Calculated properties

According to HSE12s, the (101) surface of tetragonal NiNbGe₂ (space group P4/nmm) (10.1 Å film) (remark: doubtful: it includes the strain energy of another functional's geometry) has a surface energy of 1.9 J/m². At the PET-MAD-S 1.6 (machine-learned potential) level, the (11-20) surface of mitrofanovite Pt3Te4 (space group R-3m) (4.0 Å film) shows a surface energy of 0.7 J/m².